Computed values

When GeCl4 adsorbed on bare Ge(100), with buckled dimers (p(2×2)) (1.28 nm² cell, gas at 10 Pa) is calculated with transition-state theory on rev-vdW-DF2//r²SCAN+rVV10 (remark: this method missed its lab check on desorption), the lg θeq for molecular adsorption at 250 °C, with no reactions considered is -8.6.

We ran transition-state theory on optB88-vdW//r²SCAN+rVV10 on ethanol adsorbed on clean TiSi2(001) with the C54 structure (1.57 nm² cell, gas at 10 Pa) (remark: not checked against measurements; the slab has a lower form) and found that its lg θeq for molecular adsorption at 250 °C, with no reactions considered is -1.2.

When bis(ethylbenzene)molybdenum adsorbed on a full inhibitor layer of butylphosphonic acid (bound by BuPO3H2 → PC4H10O3* + ½ H2; 5.9 per nm²) on bare Mo(110) surface (1.54 nm² cell, gas at 10 Pa) is calculated with transition-state theory on rev-vdW-DF2//r²SCAN+rVV10 (remark: not checked against measurements; with estimated vibrations), the lg θeq for molecular adsorption at 250 °C, with no reactions considered is -11.2.

We ran transition-state theory on optB88-vdW//r²SCAN+rVV10 on H2O adsorbed on a full inhibitor layer of trichloro(propyl)silane (bound by Si(nPr)Cl3 → SiC3H7Cl2* + Cl*; 2.0 per nm²) on bare Cu(111) surface (1.48 nm² cell, gas at 10 Pa) (remark: r2SCAN+rVV10 missed its lab check on layers' densities and losses; includes a rearrangement of the surface) and found that its lg θeq for molecular adsorption at 250 °C, with no reactions considered is -8.9.